1. cobalt dinitride(101) slab (Pnnm), sites: 1: RPA, on RPBE's structures E_ads(F) from the RPA 0.33 eV
2. Pt2Nb4N3 (P-3m1), (0001) surface, sites: 1: RPA, on RPBE's structures E_ads(F) from the RPA 0.58 eV